r2SCAN run on iridium(IV) oxide (P4₂/mnm), rutile-type structure, in shear on (001) along [010], other stresses relaxed finished: G (small strain) = 117 GPa
r2SCAN run on tantalum(IV) carbide (Fm3̄m), in shear on (110) along [1-10], other stresses relaxed finished: G (small strain) = 335 GPa